DFT results

In-substituted 4H-SiC (P63mc, dopant concentration 3.8×10²⁰ cm⁻³, 0.781% of Si positions), neutral dopants periodically arranged on hexagonal sites (4 C neighbors, symmetry 3m), undoped lattice constants from r2SCAN, SOC omitted
functional: r²SCAN
remark: not checked against measurements; another form is close in energy, and other methods may prefer it; its carriers are neither clearly free nor bound
CBM shift upon doping, with host-core alignment: 0.024 eV
retained spectral weight at the conduction band minimum (CBM): 98 %
In contribution to the conduction band minimum: 0.5 %
conduction-band-edge spin splitting ΔEc (minority − majority): 0.001 eV